Computed values

[DFT (LDA)] NbWSe4 [P-6m2], neutral W vacancy, 24-atom cell: near-Fermi-level density of states (DOS, window half-width ≈ 0.4 eV) = 0.724 states/eV per atom
[DFT-PBEsol] SnSi₂Ge₃ [P3m1], neutral antisite Ge on the Sn sublattice, 24-atom cell: near-Fermi-level density of states (DOS, window half-width ≈ 0.4 eV) = 0.082 states/eV per atom
[DFT-PBE] Ta₂BiGe₂Sb [P4mm]: near-Fermi-level density of states (DOS, window half-width ≈ 0.4 eV) = 0.300 states/eV per atom
[WC] NbTa₂C₃ [P-3m1], neutral Nb vacancy, 24-atom cell: near-Fermi-level density of states (DOS, window half-width ≈ 0.4 eV) = 0.283 states/eV per atom
[DFT-PBEsol] Sn₃Ge₅ [R3m], neutral interstitial F atom, 32-atom cell: near-Fermi-level density of states (DOS, window half-width ≈ 0.4 eV) = 0.117 states/eV per atom
[DFT-PBE] WNbTe₄ [Pmn2₁]: near-Fermi-level density of states (DOS, window half-width ≈ 0.4 eV) = 0.370 states/eV per atom
[PBE+D3(BJ)] Al₂GaSr₂Ge [Pmm2], Pb substituting for Ga, 1 in 4: near-Fermi-level density of states (DOS, window half-width ≈ 0.4 eV) = 0.354 states/eV per atom
[WC] MoReS4, Bi substituting for Re in a sheet, under +1.6% of biaxial strain in its plane, 25% Bi: near-Fermi-level density of states (DOS, window half-width ≈ 0.4 eV) = 0.175 states/eV per atom
[DFT (LDA)] Pt₂SSe₃ [P3m1], neutral antisite Se on the S sublattice, 24-atom cell: near-Fermi-level density of states (DOS, window half-width ≈ 0.4 eV) = 0.255 states/eV per atom
[DFT (LDA)] Hf₂Ge [I4/mcm], neutral Ge vacancy, under -2% of biaxial strain in the (001) plane, 24-atom cell: near-Fermi-level density of states (DOS, window half-width ≈ 0.4 eV) = 0.580 states/eV per atom
[DFT-PBEsol] Nb₄ScLaK₂O₁₂ [I4/mmm]: near-Fermi-level density of states (DOS, window half-width ≈ 0.4 eV) = 0.396 states/eV per atom
[DFT-PBE] HfTa4C5 [R-3m], N substituting for C (site 1 of 3), 1 in 20: near-Fermi-level density of states (DOS, window half-width ≈ 0.4 eV) = 0.279 states/eV per atom
[DFT-PBE] GeSi₈C₃ [P3m1], neutral Si vacancy (site 3 of 8), 36-atom cell: near-Fermi-level density of states (DOS, window half-width ≈ 0.4 eV) = 0.184 states/eV per atom
[DFT-PBEsol] TaRuBa₂O₆ [Fm-3m]: near-Fermi-level density of states (DOS, window half-width ≈ 0.4 eV) = 0.316 states/eV per atom, degree of spin polarisation around EF = -51.98 %, largest atomic spin magnetic moment = 0.705 μ_B
[DFT-r2SCAN] NbMoSe2Te2 [P-6m2], Sb substituting for Nb, 1 in 4 (remark: doubtful): near-Fermi-level density of states (DOS, window half-width ≈ 0.4 eV) = 0.296 states/eV per atom
[vdW-DF-C09] IrCu [P-6m2], neutral Cu vacancy, 36-atom cell: near-Fermi-level density of states (DOS, window half-width ≈ 0.4 eV) = 1.109 states/eV per atom
[DFT-r2SCAN] FeAl₃Co₄ [Im-3m]: near-Fermi-level density of states (DOS, window half-width ≈ 0.4 eV) = 0.368 states/eV per atom, degree of spin polarisation around EF = 43.25 %, largest atomic spin magnetic moment = 2.853 μ_B
[DFT-PBEsol] TiHfSi₄ [Amm2], neutral Si vacancy (site 2 of 4), 30-atom cell: near-Fermi-level density of states (DOS, window half-width ≈ 0.4 eV) = 0.287 states/eV per atom
[DFT-r2SCAN] CoPtNi [P3m1]: near-Fermi-level density of states (DOS, window half-width ≈ 0.4 eV) = 1.014 states/eV per atom, degree of spin polarisation around EF = -67.42 %, largest atomic spin magnetic moment = 2.105 μ_B
[DFT-PBEsol] SbTe₂ [P-3m1], neutral antisite Sb on the Te sublattice, 27-atom cell: near-Fermi-level density of states (DOS, window half-width ≈ 0.4 eV) = 0.539 states/eV per atom
[DFT-r2SCAN] Au₅Pd₅La₂ [P-3m1]: near-Fermi-level density of states (DOS, window half-width ≈ 0.4 eV) = 0.391 states/eV per atom
[DFT-PBEsol] Al₂NbTi₃C₂ [P3m1], neutral Nb self-interstitial, 32-atom cell: near-Fermi-level density of states (DOS, window half-width ≈ 0.4 eV) = 0.475 states/eV per atom
[DFT-PBE] ZrHf₂CN₂ [P3m1], neutral Hf vacancy (next to 3 C and 3 N), 24-atom cell: near-Fermi-level density of states (DOS, window half-width ≈ 0.4 eV) = 0.169 states/eV per atom
[DFT (LDA)] Ti4CN [Cmmm], neutral C vacancy, 24-atom cell: near-Fermi-level density of states (DOS, window half-width ≈ 0.4 eV) = 0.681 states/eV per atom